Simulation summary

Within PBEsol, a substitutional Cu impurity at the Ni site in FeNiAs in P-62m (1 out of 9) (remark: not the ground state) is found to have a substitutional energy of 0.94 eV.

As substituting for Si (site 7 of 7) in GeSi13 in Cm (1 in 65) was studied in HSE06, where its substitutional energy equals 0.57 eV.

A substitutional Al impurity at the Si site in Ti₂Mn₂Ir₂GaSi in P-4m2 (1 out of 4) was studied in PBEsol, where its substitutional energy equals 0.38 eV.

Within MACE-MPA-0 (machine-learned potential), a substitutional Ag impurity at the Pt site in Cu3Au-type PtCu₃ (1 out of 8) is found to have a substitutional energy of 0.80 eV.

Within PBEsol, P substituting for O (site 3 of 8) in NbTi3O8 in Cm (1 in 24) is found to have a substitutional energy of 6.25 eV.

Within PBEsol, a substitutional Pb impurity at the In site in InGaAl₂O₆ in R3m (1 out of 4) (remark: doubtful: it includes the strain energy of another functional's geometry) is found to have a substitutional energy of 2.99 eV.

A substitutional Pb impurity at the Sn site in CaSnS₂ in P4/nmm (1 out of 8) was studied in HSE06, where its substitutional energy equals -0.43 eV.

Ga substituting for In in Zr4InN2 in Cmcm (1 in 4) was studied in HSE06, where its substitutional energy equals -0.93 eV.

Within r²SCAN, Cd substituting for In in InNbO4 in P2/c (1 in 4) is found to have a substitutional energy of 3.38 eV.

Within PET-MAD-S 1.6 (machine-learned potential), a substitutional Cd impurity at the Zn site (next to 2 Ni and 7 Zn) in NiZn₆ in Cmcm (1 out of 24) is found to have a substitutional energy of 0.25 eV.

Within PBEsol, a substitutional Ga impurity at the Cd site in hexagonal LiCdBO₃ (1 out of 6) is found to have a substitutional energy of 0.23 eV.

A substitutional Pb impurity at the Sn site in SnS₂ in I4₁/amd (1 out of 8) was studied in r²SCAN, where its substitutional energy equals 1.29 eV.